Q: What does PBE give for CsAuHg [F-43m]?
A: The formation energy from the elements is -0.2 eV atom⁻¹.

Task: estimate the r2SCAN+rVV10 result for Tl₂MnO₄ [Fddd].
Answer: formation energy from the elements -1.3 eV atom⁻¹

Task: estimate the r2SCAN result for LiEuGaS₃ [C2/m].
Answer: formation energy from the elements -1.4 eV atom⁻¹

Q: What does r2SCAN+U+rVV10 give for Fe₂ReCl₁₀ [C2/m]?
A: The formation energy from the elements is -0.9 eV atom⁻¹.

Task: estimate the PBE result for Sm₃Pd₂Sn₃ [Cmcm].
Answer: formation energy from the elements -0.9 eV atom⁻¹

Q: What does r2SCAN+rVV10 give for Li₆Ca₂N [P4/mmm]?
A: The formation energy from the elements is -0.2 eV atom⁻¹.

Task: estimate the PBEsol result for NaTl₃ [Pm-3m].
Answer: formation energy from the elements -0.1 eV atom⁻¹

Task: estimate the r2SCAN result for Li₂Sr₂BeO₄ [P-1].
Answer: formation energy from the elements -2.6 eV atom⁻¹